First-principles data

PBEsol run on SrSeO₄ (I4₁/a), (001) facet, 9.1 Å film finished: surface formation energy = 0.4 J/m²